YCu$_3$Au$_2$ [P6/mmm] by DFT-r2SCAN => number of electrons in occupied 4d states per Y atom 2.1, mean energy of the filled yttrium 4d states measured from the Fermi level -3.06 eV, number of electrons in occupied 3d states per Cu atom 9.8, mean energy of the filled copper 3d states measured from the Fermi level -2.79 eV, number of electrons in occupied 5d states per Au atom 9.6, mean energy of the filled gold 5d states measured from the Fermi level -5.35 eV
Ca$_3$MgAg$_2$ [P4/mmm] by DFT-r2SCAN => ρλ along the worst axis 12.1 ×10⁻¹⁶ Ω m²